First-principles data

DFT (r2SCAN) predicts that tetragonal HfS (P4/nmm, tetragonal) has a mean atomic volume of 17.5 Å³ per atom.
DFT (r2SCAN) gives tetragonal ScNi₄P₂ (P4₂/mnm, tetragonal) a mean atomic volume of 12.0 Å³ per atom.
hybrid DFT (HSE06) predicts that Y2AlTe (Cmcm) has a calculated density of 5.09 g/cm³ and a decomposition energy (negative if stable) of -28 meV per atom.
hybrid DFT (HSE06) predicts that tetragonal Al₂GeSe (I4̄2d, tetragonal) has a calculated minimum direct band gap of 2.01 eV, a calculated density of 3.59 g/cm³ and a decomposition energy (negative if stable) of 13 meV per atom.
DFT (r2SCAN) gives the (111) surface of LiLa4GaO8 (Cmmm) an E_surf of 0.91 J m-2.
DFT (r2SCAN) gives cubic NiCu₃ (Pm3̄m, cubic) a λ_ep⟨(ħω)²⟩ of 51.1 meV² and a logarithmic average phonon frequency ω_log in r2SCAN, including any spin-orbit correction of 18.3 meV.
DFT (r2SCAN) gives Li2Cd2O3 (C2/m) a K_0 of 74 GPa.
DFT (r2SCAN) gives trigonal Mg₂CdO₃ (P3̄m1, trigonal) a formation energy of -2.36 eV atom⁻¹.
DFT (r2SCAN) predicts that CoNiSi4 (R-3m) has a mean atomic volume of 12.6 Å³ per atom.
DFT (r2SCAN) predicts that Sr2SbCl (R-3m) has a rigidity modulus of 13 GPa and a Young's modulus of elasticity of 34 GPa.
DFT (r2SCAN) gives trigonal LiYAg₂Sb₂ (P3̄m1, trigonal) a rigidity modulus of 24 GPa and a Young's modulus of elasticity of 64 GPa.
r2SCAN+rVV10 predicts that the (11-3) surface of Ti5NbC3 (C2/m) has an E_surf of 2.29 J m-2.
DFT (r2SCAN) predicts that the orthorhombic Mg₂OSe (001) surface (Pmmn, orthorhombic) has an ionization potential of 5.46 eV.
r2SCANh predicts that YSc3O6 (P21/m) has a formation energy of -3.85 eV atom⁻¹.
DFT (r2SCAN) gives rhombohedral Zr₂GeTe (R3m, rhombohedral) a spin polarization of the current (negative for minority spin) of 0.00 %, a minimum plasma frequency over all directions of 0.74 eV, a largest principal plasma frequency of 1.05 eV, a resistivity–mean free path product of 173.4 10⁻¹⁶ Ω m², a resistivity × electron MFP, best axis of 144.4 10⁻¹⁶ Ω m² and a ρ_0λ along the worst transport axis of 289.6 10⁻¹⁶ Ω m².
Boltzmann equation in r2SCAN predicts that orthorhombic Ca₂HfO₄ (Pbam, orthorhombic) has a fractional contribution of intermode tunnelling to κ_ph at T = 300 K from the phonon Boltzmann equation in r2SCAN of 4.24 %, a ratio of largest to smallest principal lattice thermal conductivity at 300 K from the phonon Boltzmann equation at the r²SCAN level of 2.43, a κ_lat along the lowest-conductivity axis (T = 300 K, BTE, r²SCAN) of 6.10 W m⁻¹ K⁻¹, a ⟨Γ/ω⟩ (phonon BTE, r2SCAN, 300 K) of 1.88 % and an average lattice thermal conductivity at 300 K (r2SCAN) of 9.2 W m⁻¹ K⁻¹.
DFT (r2SCAN) predicts that the trigonal CaCd₂Sb₂ (101̄3) surface (P3̄m1, trigonal) has an E_surf of 0.51 J m-2.
DFT (r2SCAN) gives orthorhombic Sc₃GaS (Pnma, orthorhombic) a formation energy of -1.16 eV atom⁻¹.
As measured, Cu2GeS3 (high-temperature, F-43m) has a density of 4.45 g/cm³. DFT (r2SCAN) gives orthorhombic Cu₂GeS₃ (Imm2, orthorhombic) a calculated density of 4.47 g/cm³, a decomposition energy (negative if stable) of 11 meV per atom, a cohesive energy per atom of 3.83 eV atom⁻¹ and a DOS(E_F) of 0.04 per eV per atom.
strained cells' levels (r2SCAN, without spin-orbit coupling) predicts that monoclinic BiGaS₃ (P2₁/m, monoclinic) has a conduction-band deformation potential of 2.8 eV.
DFT (r2SCAN) predicts that Ta3Zn2N (P4132) has a mean atomic volume of 14.0 Å³ per atom.
Ziman's formula (on r2SCAN's electron-phonon coupling, with PBEsol's spin-orbit correction) predicts that NaAuGe (Imm2) has a relative increase in electron-phonon resistivity with temperature at 300 K in r²SCAN (spin-orbit correction included, if any) of 0.349 % per K.
DFT (r2SCAN) gives La₂Sn₂O₇ pyrochlore a BTE-calculated LTC along the a axis at 300 K using r2SCAN of 7.23 W m⁻¹ K⁻¹, a κ_L along b at 300 K (r2SCAN, phonon BTE) of 7.23 W m⁻¹ K⁻¹, a lattice thermal conductivity along the c axis at 300 K (BTE, r2SCAN) of 7.23 W m⁻¹ K⁻¹, a phonon mean-free-path at a normalised accumulated thermal conductivity of 0.5 at 300 K (Peierls–Boltzmann equation, r²SCAN) of 135.5 nm, a κ_L (avg., isotopically pure, 300 K, r2SCAN-BTE) of 7.26 W m⁻¹ K⁻¹ and a Γ_4ph/Γ_total of heat-carrying phonons at 300 K (r2SCAN, BTE) of 6.7 %.
r2SCAN with the coupling to phonons predicts that cubic perovskite BaNbO3 (Pm-3m) has a linear specific heat coefficient γ_el (r2SCAN, incl. any SOC correction) of 3.53 mJ/(mol K²).